Simulation summary

Task: estimate the HSE06 result for the (110) surface of LaZrTe3 [C2/m] (7.8 Å film).
Answer: ionization potential (IP) 4.74 eV

Q: What does PBEsol+DMFT give for an iron dopant on a titanium site (Fe_Ti) in cubic TiAl₃ (sublattice concentration 1/8)?
A: The largest persistent d-electron local moment in the paramagnet is 1.680 μB and the max. instantaneous d moment is 2.146 μB.

Q: What does PBEsol give for the (010) surface of monoclinic Mn₂TiSe₄ [Cm, No. 8] (film 5.2 angstroms in thickness)?
A: The near-Fermi-level density of states (DOS, window half-width ≈ 0.2 eV) is 0.468 states/eV per atom, the spin polarization near the Fermi level is -24.16 % and the max. atomic spin moment ms is 3.544 μB.

Q: What does r²SCAN give for a neutral zinc self-interstitial (Znᵢ) in monoclinic Sr₃Pt₇Zn₂ [C2/m, No. 12] (48-site supercell, all Δμ = 0 relative to the elemental phases)?
A: The ΔEf is 2.71 eV.

Q: What does HSE06 give for the (010) surface of monoclinic Ti₃VC₂N₂ [Cm, No. 8] (film 5.9 angstroms in thickness)?
A: The E_vac − EF is 3.69 eV.

Q: What does PBEsol give for a thin film exposing the (110) face of Ru₂CoCuAl₄ (thickness ~8 Å, Ni replacing the outermost Al atoms)?
A: The net magnetic moment μ is 0.22 Bohr magnetons per atom.

Task: estimate the HISS result for tetragonal SrAg₂Te₂ [I4/mmm, No. 139].
Answer: calculated energy band gap 1.53 eV

Q: What does PET-OMat-S (machine-learned potential) give for the (101) surface of tetragonal Hf₄NiSi [P4/mcc, No. 124] (film 8.0 angstroms in thickness)?
A: The specific surface energy is 1.85 J/m².

In the lab, CoAl3 (phase not stated) shows a formation enthalpy of -36.4 kcal/mol (298 K).
Q: What does r2SCAN+rVV10 give for hexagonal CoAl₃ [P6₃/mmc, No. 194]?
A: The ΔHf is -0.37 eV/atom.

Task: estimate the HSE06 result for a neutral interstitial hydrogen atom (Hᵢ) in rhombohedral MgZn₆Se₇ [R3m, No. 160] (supercell of 42 atoms) (remark: doubtful).
Answer: calculated maximum gap around the Fermi energy 2.352 eV, net spin magnetization integrated over the cell 0.000 μB and max. atomic spin moment ms 0.052 μB

In the lab, InN (P63mc) shows an electron affinity of 5.8 eV (approximate value).
Q: What does HSE06 give for the (101̄0) surface of wurtzite InN [P6₃mc, No. 186] (film 12.3 angstroms in thickness)?
A: The electron affinity χ is 4.81 eV.

Q: What does r2SCAN+D3(BJ)-ATM give for a neutral vacancy on the antimony sublattice (V_Sb) (site 2 of 2) in tetragonal CsNaMg₂Sb₂ [P4mm, No. 99] (24-site supercell, all Δμ = 0 relative to the elemental phases)?
A: The ΔEf is 3.41 eV.

Q: What does optB88-vdW give for a two-dimensional (2D) nanosheet of rhombohedral VSn₂Se₆ [R3̄, No. 148] (1 ML)?
A: The E_vac − EF is 6.04 eV.

Task: estimate the r²SCAN result for monoclinic YAgS₂ [P2/m, No. 10].
Answer: atomic volume 23.4 Å³ per atom

Q: What does HISS give for a thin film exposing the (110) face of Pt₄Pd₅Zn₄ (~14 Å thick, indexed on the ordered crystal's axes, outermost Pt replaced by Ir)?
A: The near-Fermi-level density of states (DOS, window half-width ≈ 0.2 eV) is 0.292 states/eV per atom, the spin polarization near the Fermi level is -0.97 % and the max. atomic spin moment ms is 1.539 μB.

Task: estimate the HSE06 result for a neutral vacancy on the silicon sublattice (v_Si) (next to 4 Si and 8 Ti) in monoclinic ZrTi₃V₂Si₆ [Pm, No. 6] (24-site supercell, all Δμ = 0 relative to the elemental phases) (remark: doubtful: it includes the strain energy of another functional's geometry).
Answer: ΔEf 1.94 eV

Q: What does r²SCAN give for a niobium dopant on a copper site (Nb_Cu) in stannite-type Cu₂CdSnSe₄ (sublattice concentration 1/8) (remark: doubtful: the moment doesn't fit the electron count, so bands are partly filled on this k-mesh)?
A: The net spin magnetization integrated over the cell is 1.099 μB and the max. atomic spin moment ms is 0.845 μB.

Q: What does BEEF-vdW give for monoclinic ZrTaTiWC₄ [Cm, No. 8]?
A: The atomic volume is 11.2 Å³ per atom.

Task: estimate the r2SCAN+SOC result for the (11-20) surface of CdInAsS [R3m] (8.5 Å film) (remark: doubtful: it includes the strain energy of another functional's geometry).
Answer: specific surface energy 0.48 J/m²

Task: estimate the PBEsol result for tetragonal NiRh₃Ag₂Cu₆ [I4mm, No. 107].
Answer: ΔHf 0.13 eV/atom

Q: What does r²SCAN give for a thin film exposing the (110) face of TiRuIrAl (thickness ~11 Å, Tl replacing the outermost Al atoms)?
A: The near-Fermi-level density of states (DOS, window half-width ≈ 0.2 eV) is 0.549 states/eV per atom.

Task: estimate the r2SCAN+rVV10 result for V substituting for Ta in TiTaCo2Al4 [P4mm] (1 in 4).
Answer: ΔE_sub 0.18 eV

Task: estimate the GAM result for the (001) surface of orthorhombic Ti₅WRu₆ [Immm, No. 71] (film 12.9 angstroms in thickness) (remark: doubtful: it includes the strain energy of another functional's geometry).
Answer: specific surface energy 2.81 J/m²

Task: estimate the TM result for the (111) surface of cubic PdIn₂ [Fm3̄m, No. 225] (film 18.3 angstroms in thickness).
Answer: E_vac − EF 4.05 eV

Q: What does r²SCAN give for the (101̄1) surface of hexagonal YMn₆Ge₆ [P6/mmm, No. 191] (film 3.9 angstroms in thickness)?
A: The E_vac − EF is 4.50 eV.

Task: estimate the LDA result for the (100) surface of tetragonal Sc₂MoSi₂ [P4/mbm, No. 127] (film 6.7 angstroms in thickness).
Answer: E_vac − EF 3.90 eV

Q: What does Hartree-Fock give for a silver dopant on a manganese site (Ag_Mn) (next to 3 Br and 3 Cl) in monoclinic Mn₂Cl₂BrI [Cm, No. 8] (sublattice concentration 1/8) (remark: doubtful)?
A: The calculated maximum gap around the Fermi energy is 5.872 eV.

Q: What does TPSSh give for monoclinic InAlGa₆Sb₈ [Pm, No. 6] (short dopant–dopant distance)?
A: The calculated maximum gap around the Fermi energy is 0.652 eV and the calculated highest occupied to lowest unoccupied eigenvalue gap is 0.652 eV.

Q: What does PET-OMat-S (machine-learned potential) give for Pb substituting for Hg (site 2 of 4) in Hg4BiS2Cl5 [P21] (1 in 8)?
A: The ΔE_sub is -0.82 eV.

Task: estimate the PBEsol+DMFT result for a nickel dopant on a lead site (Ni_Pb) in pyrite-type PbO₂ (sublattice concentration 1/8).
Answer: largest persistent d-electron local moment in the paramagnet 0.038 μB and max. instantaneous d moment 1.210 μB

Q: What does optB88-vdW give for Sn substituting for Nb in Ti2NbB4 [Immm] (1 in 5) (remark: doubtful: it includes the strain energy of another functional's geometry)?
A: The ΔE_sub is 6.24 eV.

Q: What does HSE06 give for the (100) surface of tetragonal CaAu₂GaGe [P4/nmm, No. 129] (film 6.4 angstroms in thickness)?
A: The calculated energy band gap is 0.00 eV.